Calculations on a surface Co atom (bonded to H and 9 Co, and to Si of the adsorbate; 0.1 Å above the adsorbate-free surface's top heavy atom; one of 3 alike) beside reacted SiH3Cl (split into ClH2Si (on Co) and H (on Co)) on bare (0001)-oriented cobalt surface (coverage 1.19 per nm²) with r²SCAN ΔSCF on r²SCAN+rVV10 geometries (remark: its lab check passed, but had no case like this; other products may be lower; about the mean of a spin-split line) yield a Co 2p3/2 binding energy shift relative to the substrate peak of 0.05 eV, an initial-state part of BE(Co 2p3/2) − BE(substrate Co 2p3/2) of -0.12 eV and a relaxation contribution to the Co 2p3/2 chemical shift with respect to the substrate peak of 0.17 eV.